Crystal	Space group	System	Functional	Result
FeCo2Pd	P4mm, #99	-	DFT-PBE	lattice parameter a 2.636 Å; unit cell dimension c 7.119 Å; crystallographic density D_x 9.407 g/cm3; average nearest-neighbour interatomic distance 2.502 Å; minimum distance from Fe to its nearest neighbors 2.526 Å; maximum first-shell Fe–neighbour separation r_max 2.689 Å
Sn2Ge2SSe3	Pm, #6	[001], [100] shear strain component = +2.25%	B3LYP	calculated bandgap 1.78 eV